Ni₈AlGe₂ (space group #12)
functional: DFT (r2SCAN)
reflectance (450 nm): 48 %
reflectance (550 nm): 54 %
reflectance (633 nm): 60 %
reflectance (650 nm): 61 %

Y₃Se₂ (space group #164)
functional: r²SCAN+rVV10
wavelength (dip in reflectance): 410 nm
reflectance (dip in reflectance): 16 %

V4Mo3Cr (space group P4/mmm)
functional: DFT (r2SCAN)
site moments (Cr): 1.67 μB

LaNi₂In (space group #51)
functional: DFT (r2SCAN)
interband ε2 (0.5 eV): 74
interband ε2 (0.75 eV): 58
interband ε2 (1 eV): 39
interband ε2 (1.25 eV): 32
interband ε2 (1.5 eV): 22
interband ε2 (2 eV): 17

NbNi₇Pt₄ (space group #2)
functional: DFT (r2SCAN)
states at the Fermi level per eV per atom of its element (Nb 4d): 0.55
states at the Fermi level per eV per atom of its element (Ni 3d): 0.97
states at the Fermi level per eV per atom of its element (Pt 5d): 0.47

Cs2Mo3O9(TeO3) (space group P63)
functional: DFT (r2SCAN)
electron mass (in the ab plane): 2.3 m_e

Mg6PtAg3 (space group P21/m)
functional: DFT (r2SCAN)
resistivity times mean free path along worst axis: 15.6 ×10⁻¹⁶ Ω m²

La₈Ga₂Ge (space group #12)
functional: DFT (r2SCAN)
permittivity at 633 nm (ε1): -6.6
permittivity at 633 nm (ε2): 26

Ba2CaUO6 (space group P21/c)
functional: DFT (r2SCAN)
volume: 16.4 Å³ per atom

Sr₅H(PO₄)₃ (space group #176)
functional: DFT (r2SCAN)
electron mass (in the ab plane): 12 m_e
electron mass (along c): 0.65 m_e

Cs2CdGeCl6 (space group Fm-3m)
functional: r²SCAN+rVV10 shifted to the HSE06 gap
onset of direct absorption at 10 per μm: 3.53 eV
direct absorption at 589 nm: 0.00 per μm
efficiency of an ideal solar cell 0.5 μm thick by direct absorption: 0.8 %

SeI2 (space group Fd-3m)
functional: r²SCAN + spin-orbit coupling
valence spin splitting: 0.00 meV
valence spin splitting coefficient α: 0.00 eV Å
conduction spin splitting: 0.00 meV
conduction spin splitting coefficient α: 0.00 eV Å